Simulation summary

Fe2Ni3Pd3 (Pm), under biaxial strain of +0.75% in the (001) plane / PBEsol+DMFT / largest lasting moment of a d shell in the paramagnet: 2.559 μB / largest instantaneous moment of a d shell: 2.791 μB